| Crystal | Space group | Functional | Density of states within about 0.4 eV of the Fermi level [states/eV per atom] |
|---|---|---|---|
| triclinic PdAu7Ag4 | P-1, #2 | PBEsol | 0.280 |